Within PET-OMat-S (machine-learned potential), B₆As₃PSb₂ (P1, triclinic) is found to have an aggregate compressional wave velocity V_P of 6.967 km s⁻¹, a shear sound speed (polycrystalline) of 4.429 km s⁻¹ and a Debye temperature (elastic) of 588.9 K. Within vdW-DF-C09, ordered Mn₂Ga₀.₅Al₀.₅ (Cmmm, orthorhombic) (-3.6% biaxial strain in the (001) plane) is found to have a theoretical electronic band gap of 0.0 eV. Within PET-OMat-S (machine-learned potential), the Hf-Zn-Ga compound Hf₃Zn₂Ga (P3̄m1, trigonal) is found to have a ΔH_f of -0.2 eV per atom. FeB-type HfSi (Pnma) was studied in DFT-LDA (remark: doubtful: it includes the strain energy of another functional's geometry), where its total-energy difference E − E_Cmcm equals -1.22 meV/atom. Within r2SCAN meta-GGA, InGaAlBAs3N (P1) (remark: doubtful) is found to have a hole effective mass (harmonic mean over directions) of 0.499 m_0. TiTa2Mo3 (Cmm2) was studied in HSE06 hybrid DFT, where its density of states within about 0.2 eV of the Fermi energy equals 0.810 states/eV per atom. YScInN3 (Imm2) (-1.5% biaxial strain in the (001) plane, other dimensions held) was studied in HSE06 hybrid DFT, where its theoretical minimum direct energy gap equals 2.644 eV. Within sX-LDA, lead cadmium tin selenide (PbCdSn₂Se₄) (Pmmm, orthorhombic) (+1.12% shear strain between [100] and [010]) is found to have a theoretical electronic band gap of 0.0 eV. Within HSE06 hybrid DFT, BaCaN4 (C2) (-3% biaxial strain in the (001) plane) (remark: doubtful: the k-mesh, or the interpolation on it, may be too coarse) is found to have a frequency of the lowest Γ-point optical mode (negative values denote imaginary frequencies) of 125.6 cm-1. Within r2SCAN+rVV10, the Ru-Rh-Pt compound RuRh₂Pt (I4̄m2, tetragonal) (+0.5% uniaxial strain along [001]) is found to have a density of states within about 0.2 eV of the Fermi energy of 1.157 states/eV per atom, an average electron speed at the Fermi level of 4.641 10⁵ m/s, an energy difference ΔE with respect to the unstrained lattice of 0.324 meV/atom and a σ (uniaxial, tension positive) of 1.659 GPa. molybdenum gallium carbide (Mo₂GaC) (R3m, rhombohedral) was studied in optPBE-vdW, where its density of states within about 0.2 eV of the Fermi energy equals 0.559 states/eV per atom and its average electron speed at the Fermi level equals 4.275 10⁵ m/s. Within r2SCAN+rVV10, the Mn-Ni compound MnNi₇ (Fm3̄m, cubic) (-1.5% biaxial strain in the (001) plane) is found to have a magnetic moment of 1.0 Bohr magnetons per atom.